ordered Ge₀.₂₅Si₀.₇₅ (P3m1), V_Ge⁰ (site 2 of 2), 32-atom cell, Ge-rich / AM05 (remark: doubtful: it includes the strain energy of another functional's geometry) / energy of formation 3.27 eV
Ga₂Al₃P₄As (Imm2), As_Al⁰ (site 2 of 3), 30-atom cell, from the pure elements / HSE (remark: doubtful: it includes the strain energy of another functional's geometry) / energy of formation 3.04 eV
Pd₂AgCuIn (R3m), Ag_In⁰, 35-atom cell, from the pure elements / GGA-PBEsol / energy of formation -0.36 eV
Ti₈C₄O₃ (C2/m), Cᵢ⁰, 30-atom cell, from the pure elements / r²SCAN / energy of formation -2.02 eV